DFT results

Task: estimate the r²SCAN shifted to the HSE06 gap result for BaPtCm2O5 [P4/mbm].
Answer: refractive index at 589 nm (E ⊥ c) 2.36 and refractive index nc at 589 nm 2.41

Q: What does r²SCAN+rVV10 give for La8AsSe4S3 [R-3m]?
A: The bulk modulus B0 is 78 GPa.